{"formula": "low-density a-InGaZnO4 model with ρ = 5.53 g·cm⁻³", "case": "In atom (neighbours O at 2.14, 2.19, 2.19, 2.23, 2.32 and 2.33 Å; nearest metal Zn at 3.04 Å; 4.88 Å from the defect) at an O vacancy (charge +1; the missing O was bonded to 3 In; nearest metals In at 1.9 Å, In at 2.0 Å, In at 2.6 Å, Ga at 2.9 Å and In at 3.1 Å)", "xc": "HSE06 on r²SCAN geometries", "remark": "a learned potential made the glass; this form is never the stable one in HSE06", "net s spin on the atom (in its PAW sphere) [electrons]": 0.003, "net p spin on the atom (in its PAW sphere) [electrons]": 0.001, "net d spin on the atom (in its PAW sphere) [electrons]": 0.001}